Computed values

crystal & case & theory & remark & result \\
\hline
amorphous InGaZnO$_4$ (a-InGaZnO$_4$) & Zn atom (bonded to 4 O at 1.88 to 2.05 Å), no defects, quench #4 & HSE06 on r2SCAN geometries & such values missed their lab check; a learned potential made the glass & quadrupole coupling C_Q of ⁶⁷Zn -23.9 MHz \\
amorphous indium gallium zinc oxide with an atomic ratio of In:Ga:Zn = 1:1:4 & Zn atom (bonded to 4 O at 1.92 to 2.07 Å), no defects, quench #4 & HSE06 on r2SCAN geometries & such values missed their lab check; a learned potential made the glass; the sign means little, as η is near 1 & quadrupole coupling C_Q of ⁶⁷Zn -20.9 MHz \\
amorphous In-Zn-O with In:Zn = 1:3 & Zn atom (bonded to 4 O; 3.11 Å from the defect) at interstitial H (charge -1; as a hydroxyl; nearest metals Zn at 2.0 Å, Zn at 2.2 Å, Zn at 2.6 Å, In at 2.6 Å and Zn at 2.7 Å) & HSE06 on r2SCAN geometries & such values missed their lab check; a learned potential made the glass; it may ionize in a larger cell; metals trap two of the electrons, and in HSE06 such forms are almost never as stable as charge +1 & quadrupole coupling C_Q of ⁶⁷Zn -12.1 MHz \\
amorphous indium gallium zinc oxide with an atomic ratio of In:Ga:Zn = 2:1:1 & Zn atom (bonded to 4 O; to 5 O without the defect; 3.20 Å from the defect) at interstitial H (charge -1; as H on metal; nearest metals Zn at 1.6 Å, Zn at 1.7 Å, In at 2.6 Å, Ga at 2.9 Å and Zn at 3.2 Å) & r²SCAN & such values missed their lab check; a learned potential made the glass; usually not the lowest form at this charge; includes a lasting rearrangement of the glass & quadrupole coupling C_Q of ⁶⁷Zn 27.8 MHz; field-gradient asymmetry η 0.79 \\
amorphous indium gallium zinc oxide with an atomic ratio of In:Ga:Zn = 5:1:6 & Zn atom (bonded to 4 O; 3.79 Å from the defect) at interstitial H (charge -1; as H on metal; nearest metals In at 2.1 Å, In at 2.2 Å, In at 2.2 Å, In at 2.9 Å and Zn at 2.9 Å) & LAK on r2SCAN geometries & such values missed their lab check; a learned potential made the glass; usually not the lowest form at this charge & quadrupole coupling C_Q of ⁶⁷Zn 17.0 MHz \\